Simulation summary

At the GGA-PBEsol level, HfMgO<sub>6</sub>PbTi in F-43m, cubic shows an effective mass of electrons of 0.45 m0.
At the optB88-vdW level, Sb<sub>8</sub>Se<sub>9</sub>Te<sub>3</sub> in Pm, monoclinic shows an effective mass of electrons of 0.15 m0.
At the LAK level, CdMg<sub>3</sub>O<sub>6</sub>Zn<sub>2</sub> in Cm, monoclinic (+2% (001) biaxial strain) shows an effective mass of electrons of 0.29 m0.
At the GGA-PBE level, Pb4SSeTe2 in C2/m (remark: doubtful) shows an effective mass of electrons of 0.14 m0.